Calculated properties

According to r2SCAN molecular dynamics, one impact of a neutral 25 eV Ar atom on SiO₂ α-quartz (0001) with 9.7 geminal Si–OH per nm², following replacement of 9.7 OH per nm² with F (incident along the surface normal, aim point 0.1 Å from the topmost Si, trajectory 0.91 Å from F (1.3 Å above the top) and 0.10 Å from a top Si, T = 0 K, at peak force on the projectile) (remark: one trajectory, not a mean) has a force F exerted on the projectile of 22.3 eV/Å, a d(projectile–nearest F) of 1.67 angstrom and a projectile depth d below the host's uppermost atom (d < 0 above it) of -2.42 angstrom.
At the r2SCAN molecular dynamics level, one impact of a neutral 25 eV Xe atom on Cl-covered Si₀.₅Ge₀.₅(100)(2×1) (two Cl per dimer, one on each atom) (perpendicular incidence, path 0.53 Å from Cl lying 2.0 Å above the top and 1.22 Å from Ge lying at the top itself, slab temperature 0 K, at the time of largest force on the projectile) (remark: one trajectory, not a mean) shows a force F exerted on the projectile of 19.9 eV/Å, a d(projectile–nearest Cl) of 2.04 angstrom and a projectile KE of 11.72 eV.
At the r2SCAN molecular dynamics level, one impact of a neutral 25 eV Kr atom on single free layer of graphene (incident along the normal, aimed at a point 0.1 Å from the highest C atom, on a line that passes 0.10 Å from C at the top and 1.36 Å from C at the top, slab at 0 K, at the moment of the greatest force on the projectile) (remark: one trajectory, not a mean) shows a force F exerted on the projectile of 19.1 eV/Å, a d(projectile–nearest C) of 1.87 angstrom, a projectile depth d below the host's uppermost atom (d < 0 above it) of -1.35 angstrom and a projectile KE of 9.99 eV.
According to r2SCAN molecular dynamics, one impact of a neutral 5 eV F atom on Si(100)-(2×1), with one Br on each dimer atom (incident along the normal, on a line that passes 0.93 Å from Br 2.1 Å above the top and 0.70 Å from Si at the top, slab at 0 K, at the moment of the greatest force on the projectile) (remark: one trajectory, not a mean) has a force F exerted on the projectile of 16.0 eV/Å, a d(projectile–nearest Br) of 1.52 angstrom, a projectile depth d below the host's uppermost atom (d < 0 above it) of -3.22 angstrom and a projectile KE of 2.34 eV.
At the r2SCAN molecular dynamics level, one impact of a neutral 25 eV Xe atom on bare Mo(110) (incident along the normal, on a line that passes 0.87 Å from Mo at the top and 0.84 Å from Mo 2.1 Å below the top, slab at 0 K, at the moment of the greatest force on the projectile) (remark: one trajectory, not a mean) shows a force F exerted on the projectile of 34.8 eV/Å, a d(projectile–nearest Mo) of 1.92 angstrom, a projectile depth d below the host's uppermost atom (d < 0 above it) of -1.46 angstrom and a projectile KE of 9.44 eV.
At the r2SCAN molecular dynamics level, one impact of a neutral 15 eV Ar atom on bare amorphous Al₂O₃ (incident along the normal, aimed at a point 0.1 Å from the highest Al atom, on a line that passes 0.10 Å from Al 0.5 Å below the top and 1.69 Å from O at the top, slab at 0 K, at the moment of the greatest force on the projectile) (remark: one trajectory, not a mean; a learned potential made the glass) shows a force F exerted on the projectile of 31.5 eV/Å, a d(projectile–nearest Al) of 1.59 angstrom and a projectile depth d below the host's uppermost atom (d < 0 above it) of -0.97 angstrom.